DFT results

Task: estimate the r²SCAN+rVV10 result for the reaction O-H* + Si(OMe)4 → O-Si(OMe)3* + MeOH (first ligand exchange) on (101) surface of α-cristobalite SiO2 with 4.9 Q³ silanols per nm² (computational cell spanning 1.63 nm^2).
Answer: position of the slab's highest filled level on the vacuum scale following the reaction and release of any volatile product -7.29 eV, slab ε_LUMO referenced to the vacuum level (after the step, any evolved gas removed) -1.00 eV and outward dipole moment change Δμ per cell after the reaction step, relative to the surface before it, excluding any gas-phase product 0.55 e Å